Formula	System	Theory	Remark	Adsorption energy (negative if bound) [eV]
GaEt3 adsorbed on α-cristobalite SiO2(101) with 4.9 single silanols per nm²	coverage 0.61 per nm², intact	RPBE-D3//r2SCAN+rVV10	the same calculation in r2SCAN+rVV10 missed its lab check	-0.76